Calculated properties

[DFT-HSE06] 2H-BaMnO3 [P63/mmc]: computed minimum vertical gap between the valence and conduction bands = 3.92 eV
[DFT-r2SCAN] orthorhombic Na2HfGeO5 [Pna2_1, no. 33], no spin: computed minimum vertical gap between the valence and conduction bands = 3.89 eV
[DFT-HSE06] MgZn2GaN3 [R3m]: computed minimum vertical gap between the valence and conduction bands = 1.33 eV
[HSE06+D3] pyrochlore Hg2Ru2O7: computed minimum vertical gap between the valence and conduction bands = 1.21 eV, density ρ = 9.14 g/cm^3, decomposition energy (negative if stable) = 4 meV per atom